Calculated properties

At the r2SCAN level, the (001) surface of tetragonal YOF in P4/nmm (ending in half a plane of F over Y, from the bulk band edges) shows an E_vac − E_VBM of 7.20 eV.

According to r²SCAN+rVV10, the (0001) facet of hexagonal As3Ba5 in #193 (terminated by a half layer of Ba over Ba3As3, from the bulk band edges) has an E_vac − E_VBM of 2.17 eV.